Calculated properties

a-InGaZnO$_{4}$ (cooling rate 270 K/ps), O atom (bonded to 1 In, 2 Ga and 1 Zn; 3.65 Å from the defect) at interstitial H (charge +1; as a hydroxyl; nearest metals Ga at 2.3 Å, Ga at 2.7 Å, Zn at 2.7 Å, In at 2.8 Å and Zn at 3.0 Å) by HSE06 on r²SCAN geometries (remark: such values missed their lab check; a learned potential made the glass) → ¹⁷O quadrupole coupling constant (C_Q) 3.52 MHz